DFT results

TaSi2 (tantalum disilicide) (P6222), 0.2 at.% Ta-rich / r²SCAN + transition-state theory with r²SCAN vibrations (remark: this method missed its lab check on diffusion in compounds; a lower path may exist) / Arrhenius activation energy at 300 °C of the net-transport (not tracer) diffusivity of Ta (in the basal plane): 2.48 eV / log10 of the net-transport (not tracer) diffusivity of Ta in cm²/s at 100 °C (in the basal plane): -37.8 / log10 of the net-transport (not tracer) diffusivity of Ta in cm²/s at 300 °C (in the basal plane): -26.1 / log10 of the net-transport (not tracer) diffusivity of Ta in cm²/s at 400 °C (in the basal plane): -22.8 / prefactor of the net-transport (not tracer) diffusivity of Ta (in the basal plane): 6e-05 cm²/s / activation volume of the net-transport (not tracer) diffusivity of Ta (in the basal plane): 0.24 atomic volumes